When Ag2CoSnS4 (space group I-42m) (+1.6% biaxial strain in the (100) plane, other dimensions held) is calculated with r2SCAN+rVV10, the theoretical electronic band gap is 0.58 eV. We ran r²SCAN on monoclinic MgPbHg2S4 (space group Cm, monoclinic) and found that its theoretical electronic band gap is 0.48 eV.